DFT results

PBE0-D3(BJ) predicts that the gas-phase reaction TiCl3(iPr-amd) → TiCl3 + iPr-amd (iPr-amd: N,N'-diisopropylacetamidinato) (remark: not checked against measurements) has a bond dissociation enthalpy at 298 K of 336.6 kJ/mol and a reaction entropy at 298 K and 1 bar of 204 J/(mol K).

ωB97M-V//PBE0-D3(BJ) predicts that the gas-phase reaction NbCl4(NH2) → NbCl4 + NH2 (remark: not checked against measurements) has a bond dissociation enthalpy at 298 K of 269.7 kJ/mol, a Gibbs energy of reaction at 298 K and 1 bar of 219 kJ/mol, a Gibbs energy of reaction at 500 K and 1 bar of 185 kJ/mol and a Gibbs energy of reaction at 700 K and 1 bar of 153 kJ/mol.

ωB97M-V//PBE0-D3(BJ) gives the gas-phase reaction ZrF(OH)3 → ZrF(OH)2 + OH (remark: not checked against measurements) a bond dissociation enthalpy at 298 K of 526.6 kJ/mol, a Gibbs energy of reaction at 298 K and 1 bar of 483 kJ/mol, a Gibbs energy of reaction at 500 K and 1 bar of 455 kJ/mol and a Gibbs energy of reaction at 700 K and 1 bar of 428 kJ/mol.

PBE0-D3(BJ) gives the gas-phase reaction MoO2Et2 → MoO2Et + Et a bond dissociation enthalpy at 298 K of 253.8 kJ/mol and a reaction entropy at 298 K and 1 bar of 178 J/(mol K).

ωB97M(2)//PBE0-D3(BJ) gives the gas-phase reaction Zr(NMe2)2(OH)2 → Zr(NMe2)2(OH) + OH (remark: not checked against measurements) a bond dissociation enthalpy at 298 K of 524.2 kJ/mol.

CCSD(T)//PBE0-D3(BJ) predicts that the gas-phase reaction TiCp2(OEt)2 → TiCp2(OEt) + OEt (remark: not checked against measurements) has a bond dissociation enthalpy at 298 K of 304.7 kJ/mol.

ωB97M-V//PBE0-D3(BJ) gives the gas-phase reaction LaCp3(py) → LaCp3 + pyridine (py: pyridine) (remark: not checked against measurements) a bond dissociation enthalpy at 298 K of 84.3 kJ/mol, a Gibbs energy of reaction at 298 K and 1 bar of 36 kJ/mol, a Gibbs energy of reaction at 500 K and 1 bar of 1 kJ/mol and a Gibbs energy of reaction at 700 K and 1 bar of -34 kJ/mol.

CCSD(T)//PBE0-D3(BJ) gives the gas-phase reaction InH2(OMe) → InH2 + OMe (remark: not checked against measurements) a bond dissociation enthalpy at 298 K of 332.9 kJ/mol.

PBE0-D3(BJ) gives the gas-phase reaction Pt(iPr-amd)2 → Pt(iPr-amd) + iPr-amd (iPr-amd: N,N'-diisopropylacetamidinato) (remark: not checked against measurements) a bond dissociation enthalpy at 298 K of 441.3 kJ/mol and a reaction entropy at 298 K and 1 bar of 248 J/(mol K).

PBE0-D3(BJ) gives the gas-phase reaction WF6(PH3) → WF6 + PH3 (remark: this method missed its lab check; a ligand is only loosely held) a bond dissociation enthalpy at 298 K of 1.4 kJ/mol and a reaction entropy at 298 K and 1 bar of 79 J/(mol K).

r²SCAN-D4//PBE0-D3(BJ) predicts that the gas-phase reaction GaH2(CF3) → GaH2 + CF3 (remark: not checked against measurements) has a bond dissociation enthalpy at 298 K of 284.3 kJ/mol.

CCSD(T)//PBE0-D3(BJ) gives the gas-phase reaction BF3(OMe2) → BF3 + Me2O a bond dissociation enthalpy at 298 K of 60.6 kJ/mol.

ωB97M-V//PBE0-D3(BJ) gives the gas-phase reaction SbH2Ph → SbH2 + Ph (remark: not checked against measurements) a bond dissociation enthalpy at 298 K of 276.1 kJ/mol, a Gibbs energy of reaction at 298 K and 1 bar of 231 kJ/mol, a Gibbs energy of reaction at 500 K and 1 bar of 200 kJ/mol and a Gibbs energy of reaction at 700 K and 1 bar of 169 kJ/mol.

ωB97M(2)//PBE0-D3(BJ) predicts that the gas-phase reaction GaHF2 → GaF2 + H (remark: not checked against measurements) has a bond dissociation enthalpy at 298 K of 334.6 kJ/mol.

ωB97M(2)//PBE0-D3(BJ) predicts that the gas-phase reaction AlCl3(C2H4) → AlCl3 + C2H4 (remark: this method missed its lab check) has a bond dissociation enthalpy at 298 K of 53.1 kJ/mol.

PBE0-D3(BJ) predicts that the gas-phase reaction Sr(acac)2 → Sr(acac) + acac (acac: acetylacetonato) (remark: not checked against measurements) has a bond dissociation enthalpy at 298 K of 477.9 kJ/mol and a reaction entropy at 298 K and 1 bar of 199 J/(mol K).

ωB97M-V//PBE0-D3(BJ) gives the gas-phase reaction HfCl4(C2H4) → HfCl4 + C2H4 (remark: not checked against measurements) a bond dissociation enthalpy at 298 K of 19.0 kJ/mol, a Gibbs energy of reaction at 298 K and 1 bar of -18 kJ/mol, a Gibbs energy of reaction at 500 K and 1 bar of -45 kJ/mol and a Gibbs energy of reaction at 700 K and 1 bar of -71 kJ/mol.

ωB97M-V//PBE0-D3(BJ) gives the gas-phase reaction MoOF3 → MoOF2 + F a bond dissociation enthalpy at 298 K of 447.8 kJ/mol, a Gibbs energy of reaction at 298 K and 1 bar of 411 kJ/mol, a Gibbs energy of reaction at 500 K and 1 bar of 384 kJ/mol and a Gibbs energy of reaction at 700 K and 1 bar of 357 kJ/mol.

ωB97M(2)//PBE0-D3(BJ) predicts that the gas-phase reaction AuI → Au + I (remark: not checked against measurements) has a bond dissociation enthalpy at 298 K of 229.6 kJ/mol.

ωB97M-V//PBE0-D3(BJ) predicts that the gas-phase reaction RhCp(C4H6) → RhCp + butadiene (C4H6: butadiene) (remark: not checked against measurements; unsure, as CCSD(T) disagrees) has a bond dissociation enthalpy at 298 K of 305.1 kJ/mol, a Gibbs energy of reaction at 298 K and 1 bar of 245 kJ/mol, a Gibbs energy of reaction at 500 K and 1 bar of 203 kJ/mol and a Gibbs energy of reaction at 700 K and 1 bar of 162 kJ/mol.

CCSD(T)//PBE0-D3(BJ) gives the gas-phase reaction Si(NMe2)3(NiPr2) → Si(NMe2)3 + NiPr2 (remark: not checked against measurements) a bond dissociation enthalpy at 298 K of 395.6 kJ/mol.

r²SCAN-D4//PBE0-D3(BJ) gives the gas-phase reaction Ta(NtBu)F3 → Ta(NtBu)F2 + F a bond dissociation enthalpy at 298 K of 626.4 kJ/mol.

CCSD(T)//PBE0-D3(BJ) gives the gas-phase reaction CoCl2(PH3) → CoCl2 + PH3 a bond dissociation enthalpy at 298 K of 58.7 kJ/mol.

PBE0-D3(BJ) predicts that the gas-phase reaction Cr(vtms)(CO)5 → Cr(vtms)(CO)4 + CO (vtms: vinyltrimethylsilane) (remark: this method missed its lab check) has a bond dissociation enthalpy at 298 K of 127.0 kJ/mol and a reaction entropy at 298 K and 1 bar of 149 J/(mol K).